Calculated properties

Task: estimate the DFT (r2SCAN) result for ordered Sn₀.₆Si₀.₃Ge₀.₁ in R3m ([112̄0] axis strained uniaxially by -1%).
Answer: theoretical energy band gap 0.00 eV

Q: What does GFN1-xTB (tight binding) give for Ga₄As₂BiP in I4̄ (ε_biax = -0.8% in the (110) plane)?
A: The min. optical phonon freq. at Γ (imag. as negative) is 46.37 cm^-1.